First-principles data

* Nb2CrMn [Fm-3m]: DFT-PBEsol (remark: without LO-TO splitting) maximum zone-center phonon frequency (no LO-TO splitting) 269 1/cm
* BaPdBi2 [Cmcm]: DFT-PBEsol volume 30.0 Å^3/atom
* Ba4Zn [I4/mmm]: DFT-PBEsol bulk modulus B_0 12 GPa
* CdHgZnTe3 [P3m1]: Stillinger-Weber (force field) volume 31.9 Å^3/atom